{"formula": "a-InGaZnO4 model prepared by cooling at 270 K/ps", "case": "Zn atom (bonded to 4 O; 3.02 Å from the defect) at interstitial H (charge -1; as a hydroxyl; nearest metals Ga at 2.3 Å, Ga at 2.6 Å, In at 2.9 Å, Ga at 2.9 Å and Zn at 3.0 Å)", "xc": "HSE06 on r²SCAN geometries", "remark": "such values missed their lab check; a learned potential made the glass; metals trap two of the electrons, and in HSE06 such forms are almost never as stable as charge +1; includes a lasting rearrangement of the glass", "⁶⁷Zn quadrupole coupling constant (C_Q) [MHz]": -22.5}